Q: What does r2SCAN meta-GGA give for a freestanding [110]-oriented nanowire, 0.48 nm in diameter, of Si2 W1 [I4/mmm] (6 atoms per repeat, as W2Si4) (remark: not checked against measurements; partly reconstructed from the ideal cut; magnetic here, unlike the bulk, perhaps spuriously)?
A: The excess energy over the bulk crystal (0 K) is 1.564 eV/atom and the excess energy per nominal surface area (0 K) is 2.22 J/m².

Task: estimate the transition-state theory on HSE06-D3(BJ)//r2SCAN+rVV10 result for the reaction O-H* + Mo(NMe2)4 → O-Mo(NMe2)3* + HNMe2 (Mo(NMe2)4 = tetrakis(dimethylamido)molybdenum) on methylated amorphous SiO2 (a model of SiOCH), with 2.8 Si-CH3 and 1.4 OH per nm² (1.45 nm² cell, gas at 10 Pa) (remark: r2SCAN+rVV10 missed its lab check on sticking probabilities; its electronic state is in doubt; one patch of a glass that a learned potential made; the slab may have a lower form).
Answer: log10 of the reverse rate constant in s⁻¹ (250 °C) 11.8

Q: What does LAK + Landauer transport give for the S interstitial solute at the 70° (10 -6 -4 1)/(8 -6 -2 -9) asymmetric GB in hcp-Ru (site ranked 40 of 76 from the most stable by a learned potential, 0.99 solute atoms per nm²) (remark: the same calculation in r2SCAN missed its lab check on pure metals' clean boundaries)?
A: The specific resistance added to the clean boundary's is 0.095 fΩ m², the specific resistance is 0.860 fΩ m², the mean electron reflection probability (incident from the (10 -6 -4 1) grain) is 54.9 %, the mean electron reflection probability (incident from the (8 -6 -2 -9) grain) is 60.3 % and the Landauer conductance per area is 0.6696 ×10¹⁵ S/m².

Q: What does HSE06-D3(BJ)//r2SCAN+rVV10 with a ωB97M-V cluster correction give for the reaction H2(g) + Cl* → H* + HCl(g) (exchange with a surface group; the two bonds swap partners) at a surface Ge atom on Ge(111):Cl (1.25 nm² cell) (remark: not checked against measurements)?
A: The adsorption energy before reaction (negative if bound) is -0.04 eV, the reaction energy (from the separated reactants to the separated products) is 0.49 eV, the reaction energy (from the separated reactants to the adsorbed products, before desorption) is 0.29 eV and the desorption energy of the gaseous product is 0.20 eV.

Q: What does r2SCAN meta-GGA give for tin on a gallium site at an I2-type (0001) stacking fault in Ga1 N1 [P63mc] (charge +1) (remark: not checked against measurements)?
A: The segregation energy (on the site nearest the fault plane, negative if bound, from the side of the polar fault on which the guest's energy is lower) is 0.112 eV and the segregation energy (on the lowest site near the fault, negative if bound, from the side of the polar fault on which the guest's energy is lower) is 0.001 eV.

Q: What does DD-PBE0 on HSE06 geometries give for an oxygen monovacancy in baddeleyite (ZrO2) (charge -1, spin 1/2, on the O site with 4 Zr at a mean 2.21 Å, about C1 symmetry, nucleus: Zr with 7 O at 2.05 to 2.29 Å, 5.81 Å from the atom with the most spin)?
A: The net spin on the atom (in its Voronoi cell) is 0.013 electrons.

Task: estimate the DFT (PBEsol) result for the clean distorted cubic TaN(100) surface with an adsorbed Al_4 cluster (lowest form found, unreacted with the surface) (remark: the same calculation in r2SCAN+rVV10 missed its lab check; a larger cell may hold a lower, longer shape; a soft, vacancy-free slab, unlike the real crystal).
Answer: binding energy per atom against isolated adatoms (positive if bound) 0.25 eV, energy to detach one atom as an isolated adatom 0.26 eV, energy per atom relative to the bulk metal 0.20 eV, binding energy per atom against free atoms (positive if bound) 3.61 eV and energy to split into adsorbed clusters of 2 and 2 atoms 0.09 eV

Task: estimate the r2SCAN + T-matrix and Boltzmann transport result for chlorine at the arsenic position in As1 Ga1 (neutral, Cl relaxed off the site, 1e20 defects/cm³) (remark: this method missed its lab check; rough, as an atom is too loosely held to be harmonic).
Answer: mean phonon-defect scattering rate from the mass change alone (0.5 THz) 0.0034 ns⁻¹, mean phonon-defect scattering rate from the mass change alone (1 THz) 0.060 ns⁻¹, mean phonon-defect scattering rate from the mass change alone (1.5 THz) 0.38 ns⁻¹, mean phonon-defect scattering rate from the mass change alone (2 THz) 2.2 ns⁻¹, mean phonon-defect scattering rate from the mass change alone (3 THz) 8.2 ns⁻¹ and mean phonon-defect scattering rate from the mass change alone (4 THz) 2.7 ns⁻¹

Q: What does r2SCAN meta-GGA give for N_O in amorphous In-Ga-Zn-O (In:Ga:Zn = 3:1:2) (at an O site originally bonded to Ga at 1.85 Å, Zn at 2.02 Å, Zn at 2.05 Å, In at 2.11 Å) (remark: a learned potential made the glass; not checked against measurements, and a related check on crystals missed; a single hole may be bound too weakly; one site in one model; includes a lasting rearrangement of the glass)?
A: The effective correlation energy U is -0.24 eV.

Q: What does ωB97M-V//ωB97X-D3(BJ) give for the dissociative attachment process e + HfH2F → H + HfHF⁻ in the gas phase (remark: not checked against measurements; a structure keeps a stray imaginary mode)?
A: The thermochemical threshold energy at 0 K is 2.50 eV.

Task: estimate the B2GP-PLYP-D3(BJ)//ωB97X-D3(BJ) result for the reaction SnF2(NH2)(g) → SnF(NH2)(g) + F(g) (remark: not checked against measurements).
Answer: bond dissociation energy at 0 K 2.83 eV

Task: estimate the HSE06 hybrid DFT result for the vacancy-phosphorus pair (V_C–P_Si) in 4H-SiC (4H polytype, charge +2, spin 1/2, on the quasi-cubic site of C and the quasi-cubic site of Si, about C3v symmetry, nucleus: Si with 4 C at 1.87 to 1.93 Å, 3.05 Å from the atom with the most spin, mean of 3 alike) (remark: the isotropic part lacks core polarization).
Answer: principal ²⁹Si hyperfine value (smallest in size) -19.6 MHz, principal ²⁹Si hyperfine value (middle in size) -19.9 MHz and principal ²⁹Si hyperfine value (largest in size) -31.1 MHz